Simulation summary

r2SCAN meta-GGA gives an O atom (bonded to 3 Ga; 3.61 Å from the defect) at an O vacancy holding one H (charge +1; as H on metal; the missing O was bonded to 1 In and 2 Zn; nearest metals Zn at 1.9 Å, In at 1.9 Å, Zn at 1.9 Å, Ga at 3.5 Å and Ga at 3.7 Å) in non-crystalline In–Ga–Zn oxide with [In]:[Ga]:[Zn] = 1:2:1 (remark: such values missed their lab check; a learned potential made the glass; includes a lasting rearrangement of the glass) a ¹⁷O quadrupole coupling C_Q (eQV_zz/h) of 4.11 MHz and an electric field gradient asymmetry parameter of 0.46.
optB88-vdW//rev-vdW-DF2 predicts that NO adlayer on Al-terminated D0_23 ZrAl3(110) (1.47 nm² cell) (remark: not checked against measurements; the surface itself rearranges; at best metastable in rev-vdW-DF2) has an average E_ads at 4.1 adsorbates/nm², negative for exothermic adsorption of -3.15 eV, an average E_ads at 5.4 adsorbates/nm², negative for exothermic adsorption of -3.05 eV and an average E_ads at 7.5 adsorbates/nm², negative for exothermic adsorption of -2.83 eV.
r²SCAN with HSE06 band edges predicts that manganese at the barium position (MnBa) in rhombohedral BaTiO3 (R3m, rhombohedral) (remark: a further charge may be stable; a lower state may be missing; this method missed its lab check) has a lowest stable defect charge state of 0.00 e.
HISS gives an O vacancy near the interface of GeO2 on Ge(001) (0.6 Å into the amorphous GeO2 from interface 1, total charge 0, reaction: among the atoms of Ge-Ge + NH3, a step that breaks N-H and forms Ge-H) (remark: one path at one site in one model; a more direct path may be much lower; an end point may not be fully relaxed; not checked against measurements) a transition-state energy relative to the isolated neutral site and gas-phase NH3 of 0.04 eV.
DD-r²SCAN gives a vacancy–zinc defect pair (VGa–ZnGa) in hexagonal GaN (net spin 1 μB at charge +1 and 0 μB at charge 0) (remark: the same atoms are lower as another defect) a (+/0) donor level above the valence band of 1.40 eV and a (+/0) donor level below the conduction band of 2.29 eV.
DD-PBE0 on HSE06 geometries predicts that a carbon–carbon defect pair (CN–CN) in cubic BN (charge -1, spin 1/2, about C2v symmetry) has a spin population summed over all B atoms of 0.28 electrons, a spin population summed over all C atoms of 0.50 electrons and a spin population summed over all N atoms of 0.22 electrons.
ωB97M-V//ωB97X-D3(BJ) predicts that the gas-phase dissociation Pd(MeCp)(allyl)⁻ (rearranged) → Pd(allyl)⁻ (rearranged) + MeCp (remark: not checked against measurements) has an energy of dissociation at 0 K of 2.68 eV.
CCSD(T)//ωB97X-D3(BJ) predicts that the gas-phase ion-pair formation e⁻ + AlMe(NiPr2) → Al(NiPr2)⁺ + CH3⁻ + e⁻ (remark: not checked against measurements) has a thermochemical threshold at 0 K of 9.07 eV.
HSE06 hybrid DFT predicts that Ca on La's site next to interstitial H in rhombohedral LaAlO3 (R-3c) (in its lowest form at each charge) (remark: not checked against measurements) has a (+/0) donor level above the valence band of 0.17 eV.
HSE06 hybrid DFT gives interstitial H near the interface of pseudomorphic In0.5Ga0.5P on GaAs(001) (5.3 Å into the In0.5Ga0.5P from interface 1, bonded to 1 P at charge +1, bonded to 1 Ga at charge -1) (remark: one site in one model; its depth differs with its charge; this method missed its lab check; includes rebonding) a mass-weighted displacement ΔQ between charge states +1 and -1 of 9.5 amu^½ Å.
LAK on r²SCAN geometries gives an In atom (bonded to 6 O; 3.88 Å from the defect) at interstitial H (charge -1; as H on metal; nearest metals Ga at 1.6 Å, In at 2.3 Å, Zn at 2.7 Å, In at 2.8 Å and In at 3.3 Å) in non-crystalline In–Ga–Zn oxide with [In]:[Ga]:[Zn] = 3:2:1 (remark: such values missed their lab check, which had only other elements; a learned potential made the glass; usually not the lowest form at this charge) a QCC C_Q for In-115 of -292 MHz.
RPBE predicts that O diffusing along the Σ11 (113)[1-10] STGB of fcc Au (remark: the same calculation in r2SCAN missed its lab check) has a migration activation energy Em of the O interstitial along [1-10] of 0.40 eV and a migration activation energy Em of the O interstitial along [33-2] of 0.51 eV.
r²SCAN ΔSCF on r²SCAN+rVV10 geometries predicts that a surface In atom (bonded to 4 O, and to Cl of the adsorbate; 0.9 Å below the adsorbate-free surface's top heavy atom) beside reacted TaCl5 (split into Cl4Ta (on In and O) and Cl (on In)) on pristine bixbyite-type In2O3(111) (coverage 0.56 per nm²) (remark: its lab check passed, but had no case like this; other products may be lower) has an indium 3d5/2 core-electron binding energy shift (ΔCEBE) from the same level in the substrate of 0.45 eV, an initial-state In 3d5/2 chemical shift referenced to the substrate signal of 0.41 eV and a final-state contribution to the In 3d5/2 core-level shift relative to the substrate peak of 0.04 eV.
LDA on r²SCAN+rVV10 geometries gives a freestanding rutile-type GeO2 (P42/mnm) nanosheet with (101) faces and a thickness of 10 cation layers (bare) (remark: not checked against measurements) a surface formation energy (mean of both faces) of 1.94 J/m^2, a relative energy E_rel (bulk P42/mnm rutile = 0) of 280.7 meV per cation and an absolute electrostatic potential energy difference between the vacuum regions on either side of the slab of 0.01 eV.
PBEsol on r²SCAN geometries predicts that one impact of a neutral 25 eV Ar atom on Mo(110) with 0.5 ML O in threefold hollows, (2×1) (incident along the normal, on a line that passes 0.97 Å from Mo 0.1 Å below the top and 1.70 Å from Mo at the top, slab at 0 K, at the moment of the greatest force on the projectile) (remark: not checked against measurements; one trajectory, not a mean) has a system potential energy measured from that of the unperturbed target and the free projectile of 14.09 eV.
RPBE//rev-vdW-DF2 gives the reaction Ru(C2H4)Cl3* → RuCl3* + C2H4* on Al/Ru-terminated RuAl(110) (remark: this method puts whole depositions too far uphill) a reaction energy for separately adsorbed reactants and products of 0.20 eV.